| Crystal | Space group | System | Functional | Remark | Result |
|---|---|---|---|---|---|
| hexagonal MgIr3 | No. 194 | - | r2SCAN | - | calculated energy gap 0.00 eV |
| orthorhombic Y4PtAl3 | No. 25 | - | r2SCAN | - | cell volume per atom 24.1 Å³/atom |
| CaSmGa2Al2 | Imm2 | - | r2SCAN | 4f moments left out | total magnetic moment per atom 0.00 μB/atom |
| tetragonal Sc5SbTe4 | No. 87 | - | r2SCAN | - | mass per unit volume 5.58 g/cm³; energy relative to competing phases 55 meV per atom; cohesive energy per atom 4.43 eV atom⁻¹; N(E_F) 0.71 per eV per atom |
| trigonal Y2ZrN3 | No. 164 | - | PBEsol | - | mass per unit volume 6.48 g/cm³; energy relative to competing phases 6 meV per atom; N(E_F) 0.18 per eV per atom |
| antiperovskite Ni3InN | - | - | r²SCAN+rVV10 | - | bulk modulus 210 GPa |
| rhombohedral Sr3Ta2O8 | No. 166 | - | r²SCANh | - | ΔE_f -3.22 eV atom⁻¹ |
| tetragonal Ba3Ca4 | No. 139 | (1 1 0) slab | r2SCAN | - | workfunction 2.65 eV |